crystal	symmetry	system	measured	theory	result
tetragonal MgZn<sub>4</sub>O<sub>5</sub> (magnesium zinc oxide)	I-4m2	ε<sub>biax</sub> = +1% in the (110) plane	-	DFT-PBEsol	atomic volume 11.9 Å3/atom
monoclinic Ge<sub>2</sub>Si<sub>4</sub>Ta<sub>3</sub>	C2	+2% strain along [100], no Poisson relaxation	-	DFT-PBEsol	near-Fermi-level density of states (DOS, window half-width ≈ 0.2 eV) 0.372 states/eV per atom
tetragonal Ba<sub>2</sub>HgCdO<sub>4</sub> (barium mercury cadmium oxide)	P4/mmm	-	-	DFT-PBEsol	theoretical density 6.612 g/cm3; mean NN distance 2.235 Å; unit-cell parameter a 4.239 Å; lattice constant c 9.108 Å; Cd-site bond length averaged over the 4 nearest neighbours 2.119 Å
monoclinic Sn<sub>3</sub>PtSe<sub>8</sub> (tin platinum selenide)	C2/m	ε<sub>biax</sub> = +1% in the (001) plane	-	HSE06@PBE	calculated band gap 0.94 eV
monoclinic As<sub>5</sub>Hf<sub>5</sub>O<sub>2</sub>	C2/m	-	-	SevenNet-0 (machine-learned potential)	softest optical mode frequency at q = 0 (negative if unstable) 30.16 cm-1
rhombohedral MoSTe	R3m	external pressure of 2 GPa	-	TASK	CBM effective mass 0.52 mₑ
full-Heusler Ga<sub>2</sub>IrLi	-	ε<sub>biax</sub> = +1.5% in the (001) plane	-	vdW-DF-C09	near-Fermi-level density of states (DOS, window half-width ≈ 0.2 eV) 0.398 states/eV per atom; ⟨v<sub>F</sub>⟩ 7.999 10⁵ m/s
c-zirconia	-	-	a = 5.09 Å (cubic, high-temperature phase), density = 5.89 g/cm³ (cubic, single crystal, synthetic gem cubic zirconia)	DFT-PBE	unit-cell parameter a 5.116 Å; theoretical density 6.111 g/cm3; mean NN distance 2.215 Å